Computed values

Ta2Sc7N11(110) surface [P4/mmm] by r²SCAN+rVV10 -> surface energy 1.4 J/m²
Ba2SrMgTa2O9 [P63/mmc], (21-30) surface by r2SCAN meta-GGA (remark: perhaps lowered by a distortion) -> surface energy 1.1 J/m²
HfLi2Te3(001) surface [C2/m] by r²SCAN+rVV10 -> surface energy 0.4 J/m²
orthorhombic barium orthosilicate(210) surface by r2SCAN meta-GGA -> surface energy 0.8 J/m²
LaLu(BO3)2 [Pmc21], (102) surface by r2SCAN meta-GGA (remark: may be polar) -> surface energy 1.1 J/m²
dichromium phosphide(100) surface [P2_1/m] by r2SCAN meta-GGA -> surface energy 1.2 J/m²
MoVTiN3(21-31) surface [P-62c] by r2SCAN meta-GGA -> surface energy 3.2 J/m²
Tl3K5O(100) surface [Immm] by r²SCAN+rVV10 -> surface energy 0.3 J/m²
Mg4Rh7As6 [Im-3m], (211) surface by r2SCAN meta-GGA -> surface energy 1.2 J/m²
NiCo(01-12) surface [R-3m] by r2SCAN meta-GGA -> surface energy 2.3 J/m²
MoGa2 [P6222], (20-21) surface by r2SCAN meta-GGA (remark: perhaps lowered by a distortion) -> surface energy 1.4 J/m²
Pt2GdCa(110) surface [P4/mmm] by r2SCAN meta-GGA -> surface energy 1.0 J/m²